Crystal; Symmetry; System; Method; Remark; Surface energy [J/m2]; measured
tetragonal Ti3Pt5; P4/mmm; (110)-oriented surface, 11.7 Å film; MEAM (force field); -; 2.22; -
hexagonal Sc3CoAl3Sn2; P-62m; (10-10)-oriented surface, 12.0 Å film; DFT (LDA); doubtful: it includes the strain energy of another functional's geometry; 1.29; -
body-centered cubic gold; -; (311)-oriented surface, 9.3 Å film; DFT-r2SCAN; -; 0.95; Au (fcc, Fm-3m): mean surface energy 1.4 J/m²
Sc6As5Se; C2/m; (010) surface, 11.5 Å film; r2SCAN+rVV10+SOC; doubtful: it includes the strain energy of another functional's geometry; 1.76; -
trigonal TiTa2Mo6; P-31m; (11-20)-oriented surface, 7.7 Å film; DFT-HSE06; doubtful: it includes the strain energy of another functional's geometry; 3.21; -
orthorhombic InTeS; Cmcm; (001)-oriented surface, 14.2 Å film; SevenNet-0 (machine-learned potential); -; 0.11; -
rhombohedral SnGe4Se4Te; R3m; (11-20)-oriented surface, 6.0 Å film; PET-MAD-S 1.6 (machine-learned potential); -; 0.40; -
tetragonal Nb5AlSn2; I4/mcm; (101)-oriented surface, 11.6 Å film; PET-OMat-S (machine-learned potential); -; 1.70; -
hexagonal LaInO3 (lanthanum indate); P63/mmc; (11-20)-oriented surface, 7.6 Å film; DFT-HSE06; -; 0.90; -
monoclinic Ca3Ni2Ga3; C2/m; (010)-oriented surface, 8.2 Å film; DFT-HSE06; doubtful: it includes the strain energy of another functional's geometry; 1.09; -
monoclinic Sr2ZnPAs; P21/m; (100)-oriented surface, 7.0 Å film; DFT-PBEsol; -; 0.38; -
PtAu2; P-3m1; (11-20) surface, 5.7 Å film; vdW-DF2; doubtful: it includes the strain energy of another functional's geometry; 1.07; -
hexagonal Y2AuCuSi2; P-6m2; (11-20)-oriented surface, 8.3 Å film; SOGGA; doubtful: it includes the strain energy of another functional's geometry; 1.67; -
tetragonal Ba4PBiO; I4mm; (100)-oriented surface, 5.1 Å film; DFT-r2SCAN; -; 0.39; -
rhombohedral In2Ga3PSb4; R3m; (11-20)-oriented surface, 6.5 Å film; HSE12s+SOC; doubtful: it includes the strain energy of another functional's geometry; 0.46; -
tetragonal CaIrNiP2; I-4m2; (100)-oriented surface, 9.9 Å film; TM; doubtful: it includes the strain energy of another functional's geometry; 1.32; -
orthorhombic Ba2Pb; Pnma; (001)-oriented surface, 5.3 Å film; rev-vdW-DF2; doubtful: it includes the strain energy of another functional's geometry; 0.52; -
LaY5Al4; P4/mmm; (110) surface, 7.5 Å film; DFT-r2SCAN; doubtful: the cell's symmetry or starting geometry may have kept it from a lower structure; 1.11; -
La3Ni4Si2; C2/m; (010) surface, 8.0 Å film; DFT-PBEsol; -; 1.51; -
orthorhombic BaCoO3 (barium cobaltite); Cmcm; (010)-oriented surface, 9.6 Å film; DFT-PBEsol; doubtful; 0.50; -
monoclinic Sr2Zr3O8; C2/m; (110)-oriented surface, 16.9 Å film; BEEF-vdW; doubtful: it includes the strain energy of another functional's geometry; 0.96; -
Mg3ZnIn; C2/m; (110) surface, 8.1 Å film; DFT-HSE06; doubtful: it includes the strain energy of another functional's geometry; 0.72; -
trigonal Ti2N (dititanium nitride); P-31m; (10-11)-oriented surface, 9.7 Å film; DFT-PBEsol; -; 2.52; -
monoclinic NiTi; P21/m; (001)-oriented surface, 13.9 Å film; DFT-r2SCAN; -; 1.87; -
orthorhombic Ti3MoIr; Cmcm; (001)-oriented surface, 8.8 Å film; r2SCAN+SOC; doubtful: it includes the strain energy of another functional's geometry; 2.34; -
monoclinic Sr4Cu2Al3; C2/m; (110)-oriented surface, 7.8 Å film; PET-MAD-S 1.6 (machine-learned potential); -; 0.71; -
tetragonal RbK2PtO4; I-4m2; (100)-oriented surface, 15.8 Å film; r2SCAN+D3(BJ)-ATM; doubtful: it includes the strain energy of another functional's geometry; 0.67; -
monoclinic In4HgTe3; P2/c; (010)-oriented surface, 8.7 Å film; r2SCAN+D3(BJ)-ATM; doubtful: it includes the strain energy of another functional's geometry; 0.41; -
tetragonal Pd4P; I41/a; (110)-oriented surface, 3.6 Å film; DFT-r2SCAN; -; 1.33; -
NbPt2Pd6; C2/m; (001) surface, 5.9 Å film; r2SCAN+D3(BJ); -; 2.08; -
tetragonal PdZnIn4; P4/mmm; (101)-oriented surface, 11.1 Å film; r2SCAN+SOC; doubtful: it includes the strain energy of another functional's geometry; 0.71; -
monoclinic MgHg2Te3; Cc; (010)-oriented surface, 20.6 Å film; MS-B86bl; doubtful: it includes the strain energy of another functional's geometry; 0.17; -